Simulation summary

crystal & space group & functional & average effective mass of holes [m₀] \\
\hline
HfSeS & P3m1 & r²SCAN+D4, averaged at 300 K & 0.40 \\
Na2CrAs & Cmcm & r²SCAN+rVV10, averaged at 300 K & 0.98 \\